{"formula": "A15 PdTi3", "xc": "DFT (r2SCAN)", "DOS(EF) [per eV per atom]": 0.86}
{"formula": "intermetallic Sc2Pt3Al", "sg": "R-3m, No. 166", "xc": "DFT (r2SCAN)", "DOS(EF) [per eV per atom]": 0.45}
{"formula": "intermetallic CoNi2Rh", "sg": "Ama2, No. 40", "xc": "DFT (r2SCAN)", "DOS(EF) [per eV per atom]": 0.94}
{"formula": "intermetallic BaSr3Mg", "sg": "C2/m, No. 12", "xc": "DFT (r2SCAN)", "DOS(EF) [per eV per atom]": 0.95}
{"formula": "thulium ruthenium silicide TmRuSi", "sg": "Pnma, No. 62", "xc": "DFT (r2SCAN)", "DOS(EF) [per eV per atom]": 0.72}
{"formula": "Y2Ni3Sn5", "sg": "Cmc21", "xc": "DFT (r2SCAN)", "DOS(EF) [per eV per atom]": 0.37}
{"formula": "intermetallic YGaAl2", "sg": "Cmcm, No. 63", "xc": "DFT (r2SCAN)", "DOS(EF) [per eV per atom]": 0.61}
{"formula": "intermetallic PrMgSn", "sg": "Pnma, No. 62", "xc": "DFT (r2SCAN)", "DOS(EF) [per eV per atom]": 0.45}
{"formula": "titanium zinc selenide Ti6ZnSe2", "sg": "P-62m, No. 189", "xc": "DFT (r2SCAN)", "DOS(EF) [per eV per atom]": 0.39}
{"formula": "intermetallic Ti4NiZn3", "sg": "P4/mmm, No. 123", "xc": "DFT (r2SCAN)", "DOS(EF) [per eV per atom]": 0.40}
{"formula": "intermetallic Sr3Ga8Al3", "sg": "Immm, No. 71", "xc": "DFT (r2SCAN)", "DOS(EF) [per eV per atom]": 0.34}
{"formula": "intermetallic Ag5Au2Sn", "sg": "Pbam, No. 55", "xc": "DFT (r2SCAN)", "DOS(EF) [per eV per atom]": 0.28}
{"formula": "yttrium zirconium silicide Y4ZrSi3", "sg": "P-31m, No. 162", "xc": "DFT (r2SCAN)", "DOS(EF) [per eV per atom]": 0.52}
{"formula": "barium bismuth bromide Ba4BiBr3", "sg": "Cmmm, No. 65", "xc": "r2SCAN+rVV10", "DOS(EF) [per eV per atom]": 0.49}
{"formula": "Y2NbIr3", "sg": "P63/mmc", "xc": "DFT (r2SCAN)", "DOS(EF) [per eV per atom]": 0.66}
{"formula": "intermetallic FeIr3", "sg": "Cmmm, No. 65", "xc": "DFT (r2SCAN)", "DOS(EF) [per eV per atom]": 0.80}
{"formula": "strontium platinum tin germanide Sr2Pt3Sn4Ge", "sg": "P-4m2, No. 115", "xc": "DFT (r2SCAN)", "DOS(EF) [per eV per atom]": 0.37}
{"formula": "barium rhodium antimonide BaRh4Sb12", "sg": "Im-3, No. 204", "xc": "r2SCAN+rVV10", "DOS(EF) [per eV per atom]": 0.46}
{"formula": "Ba2RhGa", "sg": "R3m", "xc": "r2SCAN+rVV10", "DOS(EF) [per eV per atom]": 0.95}
{"formula": "intermetallic Rh2Be7", "sg": "Cmcm, No. 63", "xc": "DFT (r2SCAN)", "DOS(EF) [per eV per atom]": 0.31}
{"formula": "rubidium cerium bromide Rb5Ce2Br12", "sg": "C2/m, No. 12", "xc": "r2SCAN+U", "DOS(EF) [per eV per atom]": 0.48}
{"formula": "intermetallic CaBi3", "sg": "Cmcm, No. 63", "xc": "r2SCAN+rVV10", "DOS(EF) [per eV per atom]": 0.56}
{"formula": "intermetallic Pd8CuAu3", "sg": "P1, No. 1", "xc": "DFT (r2SCAN)", "DOS(EF) [per eV per atom]": 1.07}
{"formula": "intermetallic Ca3In8", "sg": "C2/m, No. 12", "xc": "DFT (r2SCAN)", "DOS(EF) [per eV per atom]": 0.44}
{"formula": "lanthanum palladium zinc silicide La3Pd2Zn2Si4", "sg": "Immm, No. 71", "xc": "DFT (r2SCAN)", "DOS(EF) [per eV per atom]": 0.41}
{"formula": "magnesium rhodium silicide Mg2RhSi", "sg": "P63/mmc, No. 194", "xc": "DFT (r2SCAN)", "DOS(EF) [per eV per atom]": 0.19}
{"formula": "YPt2B2C (yttrium platinum borocarbide)", "sg": "I4/mmm, No. 139", "xc": "DFT (r2SCAN)", "DOS(EF) [per eV per atom]": 0.37}
{"formula": "calcium platinum zinc germanide CaPtZnGe2", "sg": "I-4m2, No. 119", "xc": "DFT (r2SCAN)", "DOS(EF) [per eV per atom]": 0.31}
{"formula": "intermetallic TaCo2Pd", "sg": "P4/mmm, No. 123", "xc": "DFT (r2SCAN)", "DOS(EF) [per eV per atom]": 0.25}
{"formula": "intermetallic V3Ir5", "sg": "Cmmm, No. 65", "xc": "DFT (r2SCAN)", "DOS(EF) [per eV per atom]": 0.56}
{"formula": "tantalum vanadium silicide Ta5V5Si6", "sg": "Amm2, No. 38", "xc": "DFT (r2SCAN)", "DOS(EF) [per eV per atom]": 0.53}
{"formula": "intermetallic Sc2Hf2Ag", "sg": "I4/mmm, No. 139", "xc": "DFT (r2SCAN)", "DOS(EF) [per eV per atom]": 0.96}